DFT results

* Pt<sub>2</sub>CeSi in Cmcm: DFT-r2SCAN magnetic moment increase Δμ/μ under 1% tensile volumetric strain 1.10 %